Simulation summary

* clean Cu(111), surface Cu atom (bonded to 11 Cu, and to Al of the adsorbate; 2.0 Å below the adsorbate-free surface's top heavy atom; one of 3 alike) beside the adsorbed product of the step AlMe* → Al* + Me* (earlier: AlMe3 monomer dissociates at its bond to Me, then the fragment gives Me to the face), coverage 1.14 per nm²: RPBE ΔSCF on r2SCAN+rVV10 geometries (remark: its lab check passed, but had no case like this; the product may have lower forms) Cu 2p3/2 binding energy (referenced to the Fermi level, calibrated to one measured line) 932.91 eV, Cu 2p3/2 chemical shift referenced to the substrate's own Cu 2p3/2 line 0.10 eV